Compound & Space group & Method & SOC-corrected r2SCAN band gap [eV] \\
\hline
TlPbYBr6 & P-31c & r2SCAN + SOC & 3.15 \\